Computed values

Crystal, System, Method, Remark, Result
single B atom on freestanding pristine 1L h-BN, -, HSE06-D3(BJ) on r2SCAN+rVV10 geometries, barely checked against measurements, "binding energy (at its deepest site, against the free atom, positive if bound) 0.59 eV"
bilayer of H-WSTe (S-W-Te from the bottom) on MoSe2 in AbA BcB stacking, "bottom-up stacking notation, uppercase anions, strained into a commensurate 1×1 cell", LDA, not checked against measurements, interlayer spacing between the facing atomic planes 2.896 Å; electrostatic potential step (vacuum above minus below) 1246.7 mV; interlayer shear mode of rigid layers 20.1 cm-1; interlayer breathing mode of rigid layers 29.8 cm-1
sinoite (Si₂ON₂), "point defect As_O, growth conditions chosen to minimise the dopant's formation energy, chemical potentials of 0 eV (As) and -4.5 eV (O) referenced to the elements", r2SCAN with HSE06 band edges, not converged with the cell's size; an unsure finite-size correction; not checked against measurements, formation energy with Fermi level at valence band top (charge +3) 0.11 eV; formation energy with Fermi level at valence band top (charge +2) 0.53 eV
amorphous MoO3 with 4.1 OH per nm² (a model of molybdenum's native oxide), "HfCl4 adsorbed on a full inhibitor layer of acetic acid (bound by AcOH + OH* → C2H3O2* + H2O; 4.1 per nm²), 1.46 nm² cell, gas at 10 Pa", transition-state theory on rev-vdW-DF2//r2SCAN+rVV10, not checked against measurements; a structure isn't fully relaxed; one patch of a glass that a learned potential made; the reference layer relaxed to a lower form; with estimated vibrations, "log10 of the equilibrium fractional coverage by the intact molecule, ignoring reactions (250 °C) -3.9"
formation of the BiH⁺/H⁻ ion pair in electron collisions with free BiH₂ molecules, -, r2SCAN-D4//ωB97X-D3(BJ), not checked against measurements, thermochemical threshold energy at 0 K 9.69 eV
amorphous InGaZnO_x (In/Ga/Zn molar ratio 2/1/1), "O atom (bonded to 2 In and 1 Ga; to 2 In, 1 Ga and 1 Zn without the defect; 3.08 Å from the defect) at interstitial H (charge -1; as a hydroxyl; nearest metals Ga at 2.4 Å, In at 2.7 Å, In at 2.9 Å, Zn at 2.9 Å and In at 3.1 Å)", LAK on r2SCAN geometries, "such values missed their lab check; a learned potential made the glass; the structure isn't a minimum in HSE06; it may ionize in a larger cell; metals trap two of the electrons, and in HSE06 such forms are almost never as stable as charge +1; includes a lasting rearrangement of the glass", quadrupole coupling C_Q of ¹⁷O 3.90 MHz
second intermediate in the aqueous cleavage of the Si-O bond of Si(OSiH3)F2-OSiH3 (a cluster model of SiO2) by HF with H3PO4, "3 further explicit waters, etchant at 1 mol/L, its parts already together, associative path; at this point: adduct", B3LYP-D4/C-PCM, -, Si-O distance (bond to the leaving group) 1.860 Å
clean Si-Co-Si trilayer-terminated CoSi₂(111) with adsorbed O₂, "coverage 0.91 × 10¹⁴ cm⁻², molecular state", rev-vdW-DF2, "at best metastable, as a reacted form is lower in r2SCAN+rVV10; a bond of the surface opens", shortest bond from adsorbate O to surface Si 1.71 Å